Computed values

interface between a-Sc$_{0.9}$Ca$_{0.1}$O$_{1.45}$ and 4H-SiC by dielectric-dependent PBE0 (remark: a learned potential made the glass) => calculated E$_{g}$ (insulator) 6.07 eV